{"compound": "cesium erbium aluminum oxide Cs2ErAlO4", "space_group": "I-4, #82", "method": "PBE0", "enthalpy of formation [eV atom⁻¹]": -2.66}
{"compound": "Hg2SiSe4", "space_group": "Pc, #7", "method": "HSE06", "calculated E_g (direct) [eV]": 1.69}
{"compound": "bismuth zirconium titanium oxide Bi2ZrTiO7", "space_group": "P41, #76", "system": "(1 0 0)-oriented surface", "method": "r²SCAN", "specific surface energy [J m⁻²]": 0.82}
{"compound": "ZnGa4P4S", "space_group": "R3m, #160", "method": "r²SCAN+rVV10", "enthalpy of formation [eV atom⁻¹]": -0.59}